First-principles data

orthorhombic PbK2As2 (Ibam) | PET-MAD-S 1.6 (machine-learned potential) | heat of formation -0.41 eV atom⁻¹
tetragonal CrScO4 (I41/amd), started as Fddd | r2SCAN | heat of formation -2.67 eV atom⁻¹
trigonal CsScSe2O8 (P-3m1) | r2SCAN | heat of formation -1.67 eV atom⁻¹
CrCu5 (C2/m) | PBEsol | heat of formation 0.17 eV atom⁻¹
orthorhombic CSe2 (carbon diselenide) (Pbcn) | PET-OMat-S (machine-learned potential) (remark: doubtful: it includes the strain energy of another functional's geometry) | heat of formation 0.66 eV atom⁻¹
tetragonal Ni2Co2GeSi (P4/mmm) | MACE-MPA-0 (machine-learned potential) | heat of formation -0.19 eV atom⁻¹
orthorhombic Hf2TiWVN5 (Imm2) | PBEsol | heat of formation -1.42 eV atom⁻¹
hexagonal TiLa3Sb5 (P63/mcm) | r2SCAN (remark: doubtful: it includes the strain energy of another functional's geometry) | heat of formation -1.15 eV atom⁻¹